Simulation summary

crystal; case; functional; remark; result
TiN (100), bare; "reaction TiI4 → TiI3* + I* at a full inhibitor layer of butanethiol (bound by BuSH → C4H9S* + ½ H2; 5.6 per nm²), supercell area 1.78 nm², p_gas = 10 Pa"; transition-state theory on optB88-vdW//r²SCAN+rVV10; "not checked against measurements; from a constrained structure, not a true saddle; its electronic state is in doubt; the final products' energy is unknown; the inhibitors move aside, over an unknown barrier; the reference layer relaxed to a lower form; with estimated vibrations"; "log10 of the net rate per site in s⁻¹ at 250 °C, for this reaction in the absence of competing ones -31.9; log10 of the net rate per site in s⁻¹ at 400 °C, for this reaction in the absence of competing ones -25.1; log10 of the net rate per site in s⁻¹ at 550 °C, for this reaction in the absence of competing ones -20.8"
Cu(111) (clean surface); "reaction Ru(tmm)(CO)3 → Ru(tmm)(CO)2* + CO* (Ru(tmm)(CO)3 = tricarbonyl(trimethylenemethane)ruthenium) at a full inhibitor layer of butyltrihydroxysilane (bound by Si(nBu)(OH)3 → SiC4H11O3* + ½ H2; 5.4 per nm²), supercell area 1.48 nm², p_gas = 10 Pa"; transition-state theory on optB88-vdW//r²SCAN+rVV10; "not checked against measurements; a surface atom is drawn up, over an unknown barrier; from a constrained structure, not a true saddle; its electronic state is in doubt; the final products' energy is unknown; the reference layer relaxed to a lower form; with estimated vibrations"; "log10 of the net rate per site in s⁻¹ at 150 °C, for this reaction in the absence of competing ones -38.4; log10 of the net rate per site in s⁻¹ at 250 °C, for this reaction in the absence of competing ones -31.3; log10 of the net rate per site in s⁻¹ at 350 °C, for this reaction in the absence of competing ones -26.4"
aminated (001) surface of monoclinic HfO2 with bridging NH2 and OH densities of 3.8 and 3.8 nm⁻², respectively; "reaction O-H* + HfCl4 → O-HfCl3* + HCl at a full inhibitor layer of butanethiol (bound by BuSH + NH2* → C4H9S* + NH3; 3.8 per nm²), supercell area 1.06 nm², p_gas = 10 Pa"; transition-state theory on optB88-vdW//r²SCAN+rVV10; "not checked against measurements; from a constrained structure, not a true saddle; other bonds change too; the slab has a lower form; the top is only an upper limit; the top may be a constrained point on the way into the layer; with estimated vibrations"; "log10 of the net rate per site in s⁻¹ at 150 °C, for this reaction in the absence of competing ones -3.9; log10 of the net rate per site in s⁻¹ at 250 °C, for this reaction in the absence of competing ones -3.4; log10 of the net rate per site in s⁻¹ at 350 °C, for this reaction in the absence of competing ones -2.9"
Ru(0001) precovered with one monolayer of H in threefold fcc hollows; reaction Ru(dmbd)(CO)3 → Ru(dmbd)(CO)2* + CO* (Ru(dmbd)(CO)3 = tricarbonyl(2,3-dimethylbutadiene)ruthenium), supercell area 1.01 nm², p_gas = 10 Pa; transition-state theory on r²SCAN+rVV10; "this method missed its lab check on sticking probabilities; another reaction may be faster; the product can fall back, so it assumes a further step that takes 1 s; the saddle may be that of another motion; with estimated vibrations"; "log10 of the net rate per site in s⁻¹ at 150 °C, for this reaction in the absence of competing ones -7.5; log10 of the net rate per site in s⁻¹ at 250 °C, for this reaction in the absence of competing ones -8.3; log10 of the net rate per site in s⁻¹ at 350 °C, for this reaction in the absence of competing ones -8.9; log10 of the net rate per site in s⁻¹ at 450 °C, for this reaction in the absence of competing ones -9.2"
Mo(110) (clean surface); "reaction Mo(CO)6 → Mo(CO)5* + CO* at a full inhibitor layer of octylphosphonic acid (bound by OctPO3H2 → PC8H18O3* + ½ H2; 5.9 per nm²), less one molecule per cell,, supercell area of 1.54 nm²"; rev-vdW-DF2//r²SCAN+rVV10; "not checked against measurements; other bonds change too; the inhibitors move aside, over an unknown barrier; the reference layer relaxed to a lower form; the top may be a constrained point on the way into the layer"; "transition-state energy relative to the separated reactants 4.10 eV; ETS(inhibited) − ETS(uninhibited), each at its best site 8.73 eV"
SiOCH, modeled as methylated amorphous SiO2 with 2.8 Si-CH3 and 1.4 OH per nm²; reaction O-H* + Si(nBu)(OH)3 → O-Si(nBu)(OH)2* + H2O (Si(nBu)(OH)3 = butyltrihydroxysilane), supercell area 1.45 nm², p_gas = 10 Pa; transition-state theory on ωB97M-V//r²SCAN+rVV10; "r2SCAN+rVV10 missed its lab check on sticking probabilities; one patch of a glass that a learned potential made; the slab may have a lower form"; lg(k/s⁻¹) for the reaction starting from the adsorbed state, 250 °C -1.9
amorphous Al2O3 film surface with an areal OH density of 7.2/nm²; reaction Ru(acac)2(CO)2 → Ru(acac)2(CO)* + CO (Ru(acac)2(CO)2 = bis(acetylacetonato)dicarbonylruthenium), supercell area of 2.22 nm²; HSE06-D3(BJ)//r²SCAN+rVV10; "r2SCAN+rVV10 missed its lab check on barriers; a higher saddle may lie on the way; an unconfirmed saddle; one patch of a glass that a learned potential made; the slab has a lower form"; "surface reaction barrier starting from the adsorbed state 1.93 eV; transition-state energy relative to the separated reactants 0.35 eV"
wurtzite CoO(0001) with 5.7 bridging OH per nm² (a model of cobalt's native oxide); "reaction [C2H5O]* + Hf(NMe2)4 → NMe2* + [C2H5O]Hf(NMe2)3 (Hf(NMe2)4 = tetrakis(dimethylamido)hafnium) at a full inhibitor layer of ethanol (bound by EtOH + OH* → C2H5O* + H2O; 5.7 per nm²), less one molecule per cell,, 1.40 nm² cell"; optB88-vdW//r²SCAN+rVV10; "not checked against measurements; other bonds change too; this method nearly closes the oxide's gap"; E(separated products) − E(separated reactants) 0.10 eV